formula & symmetry & theory & result \\
\hline
AuSnF$_{6}$ & P$\bar{1}$, triclinic & HSE06 & computed smallest direct band-gap energy E$_{g}$,dir 3.17 eV; computed E$_{g}$^SOC 2.98 eV \\
Na$_{2}$InGaO$_{4}$ & P2/m, monoclinic & r2SCAN & computed smallest direct band-gap energy E$_{g}$,dir 3.05 eV \\
K$_{2}$TaSbO$_{6}$ & Fm$\bar{3}$m, cubic & r2SCAN & computed smallest direct band-gap energy E$_{g}$,dir 3.40 eV; computed E$_{g}$^SOC 3.35 eV \\
Li$_{2}$CeTeO$_{6}$ & R$\bar{3}$, rhombohedral & HSE06 & computed smallest direct band-gap energy E$_{g}$,dir 3.64 eV; computed E$_{g}$^SOC 3.53 eV; computed E$_{g}$^dir (with SOC) 3.57 eV \\
CsBeVO$_{4}$ & Pnma, orthorhombic & r2SCAN & computed smallest direct band-gap energy E$_{g}$,dir 3.66 eV \\
SrMnTeO$_{6}$ & P312, trigonal & HSE06 & computed smallest direct band-gap energy E$_{g}$,dir 4.29 eV; computed E$_{g}$^SOC 4.25 eV \\
C13SbN2H11Br2 & Cm & HSE06 & computed smallest direct band-gap energy E$_{g}$,dir 2.98 eV; computed E$_{g}$^SOC 2.85 eV; computed E$_{g}$^dir (with SOC) 2.95 eV \\
ordered Cs$_{0.5}$K$_{1.5}$O & Pn$\bar{3}$m, cubic & r2SCAN+rVV10 & computed smallest direct band-gap energy E$_{g}$,dir 1.76 eV \\